Simulation summary

* trigonal CaNpTiO6 in P-31c, no. 163: r2SCAN+U sizes of spin moments (with spin-orbit coupling, Np) 0.96 μB, net spin moment (with spin-orbit coupling) 0.94 μB per formula unit
* trigonal MgUI6 in P-31m, no. 162: r2SCAN+rVV10 sizes of spin moments (with spin-orbit coupling, U) 1.96 μB
* orthorhombic CsPtWO6 in Imma, no. 74: DFT (r2SCAN) sizes of spin moments (with spin-orbit coupling, Pt) 0.05 μB, net spin moment (with spin-orbit coupling) 0.04 μB per formula unit
* Ti3Sn in Pm-3n: DFT (r2SCAN) sizes of spin moments (with spin-orbit coupling, Ti) 0.82 μB, net spin moment (with spin-orbit coupling) 3.47 μB per formula unit
* tetragonal Tl4MnCl6 in P4/mnc, no. 128: r2SCAN+U+rVV10 sizes of spin moments (with spin-orbit coupling, Mn) 4.47 μB
* tetragonal Hf5Fe4Ni in P4/mmm, no. 123: DFT (r2SCAN) sizes of spin moments (with spin-orbit coupling, Ni) 0.26 μB
* rhombohedral Li3Tl3VCl8 in R-3m, no. 166: r2SCAN+U+rVV10 sizes of spin moments (with spin-orbit coupling, V) 2.52 μB, net spin moment (with spin-orbit coupling) 3.00 μB per formula unit
* tetragonal Tl2HgVCl6 in I4/m, no. 87: r2SCAN+U+rVV10 sizes of spin moments (with spin-orbit coupling, V) 2.46 μB, net spin moment (with spin-orbit coupling) 3.00 μB per formula unit
* Mg2CrTa2O8 in P-1: r2SCAN+U sizes of spin moments (with spin-orbit coupling, Cr) 3.06 μB
* KAmSe2 in R-3m: r2SCAN+rVV10 sizes of spin moments (with spin-orbit coupling, Am) 5.79 μB, net spin moment (with spin-orbit coupling) 5.85 μB per formula unit
* monoclinic Sr4NpN4 in C2/m, no. 12: r2SCAN+rVV10 sizes of spin moments (with spin-orbit coupling, Np) 0.95 μB
* tetragonal Ce2Pt3ZnSi4 in P-4m2, no. 115: DFT (r2SCAN) sizes of spin moments (with spin-orbit coupling, Ce) 0.83 μB